First-principles data

With rev-vdW-DF2, we obtain for substitutional F at a lattice site 1.7 Å below the ferromagnetic Ni(100) surface (remark: metastable, as the impurity lies over 1 eV lower away from the site) a vertical offset of F above the highest atoms of the clean substrate of -2.22 Å, a shift of F from its lattice site of 0.53 Å, a d_min(F–Ni) of 2.17 Å, a Bader charge on F of -0.70 e, a slab magnetic moment change of 0.1 μB and a maximum host-atom displacement Δr_max of 0.05 Å. Calculations on F(ads) on the Ir (100) facet (1.7 F atoms/nm², most stable site) with rev-vdW-DF2 (remark: the real surface reconstructs, unlike this one) yield a vertical offset of F above the highest atoms of the clean substrate of 1.63 Å, a d_min(F–Ir) of 2.14 Å and a Bader charge on F of -0.57 e.